In-site Zn (ZnIn) (site 2 of 3) in Ca2AgIn8 (P4/mmm) (substituted fraction x = 1/32) was studied in HSE, where its near-Fermi-level density of states (DOS, window half-width ≈ 0.4 eV) equals 0.373 states/eV per atom.

Within rVV10, Pb substituting for In in MgLaAgIn (F-43m) (1 in 8) is found to have a near-Fermi-level density of states (DOS, window half-width ≈ 0.4 eV) of 0.440 states/eV per atom.

A neutral vacancy on the Nb sublattice (VNb) in NbMoN (P4/nmm) (24-atom host supercell) was studied in HSE, where its near-Fermi-level density of states (DOS, window half-width ≈ 0.4 eV) equals 0.262 states/eV per atom.

Within r²SCAN, Y6NiSb2 (P-62m) is found to have a near-Fermi-level density of states (DOS, window half-width ≈ 0.4 eV) of 0.707 states/eV per atom, a degree of spin polarisation around EF of 8.21 % and a maximum local spin moment of 0.467 μB.

Cu-site Cd (CdCu) in infinite-layer CaCuO2 (6.25% Cd doping) was studied in HSE, where its near-Fermi-level density of states (DOS, window half-width ≈ 0.4 eV) equals 0.127 states/eV per atom.

In-site Ag (AgIn) (5-fold site) in SrMgIn3 (I-4m2) (substituted fraction x = 1/15) was studied in HSE, where its near-Fermi-level density of states (DOS, window half-width ≈ 0.4 eV) equals 0.264 states/eV per atom.

Within r²SCAN, Sn substituting for Hf in Y2HfN3 (P-3m1) (1 in 4) is found to have a near-Fermi-level density of states (DOS, window half-width ≈ 0.4 eV) of 0.220 states/eV per atom.

D019 WIr3 was studied in GAM, where its near-Fermi-level density of states (DOS, window half-width ≈ 0.4 eV) equals 0.585 states/eV per atom.

Within GGA-PBEsol, Sr3ZrFe2O9 (P-3m1) is found to have a near-Fermi-level density of states (DOS, window half-width ≈ 0.4 eV) of 0.312 states/eV per atom, a degree of spin polarisation around EF of -26.52 % and a maximum local spin moment of 2.184 μB.

Within GGA-PBEsol, a neutral Fe antisite on the Ti site (FeTi) in Ti2FeRh5B2 (P4/mbm) (40-atom host supercell) is found to have a near-Fermi-level density of states (DOS, window half-width ≈ 0.4 eV) of 0.749 states/eV per atom, a degree of spin polarisation around EF of -35.04 %, a net μ_spin per cell of 19.28 μB and a maximum local spin moment of 3.109 μB.

Within optB86b-vdW, Ge-site Bi (BiGe) in Mg3CuAl3Ge2 (P31m) (substituted fraction x = 1/6) is found to have a near-Fermi-level density of states (DOS, window half-width ≈ 0.4 eV) of 0.286 states/eV per atom.

Within r2SCAN+SOC, Mo-site Zr (ZrMo) in TaMoN (P4/nmm) (substituted fraction x = 1/8) is found to have a near-Fermi-level density of states (DOS, window half-width ≈ 0.4 eV) of 0.305 states/eV per atom.